DFT results

With HISS, we obtain for a neutral C interstitial in Ba1 Mg1 Sr2 [C2/m] (cell size N_atoms = 32) a N(E) within ~0.4 eV of EF of 0.947 states/eV per atom.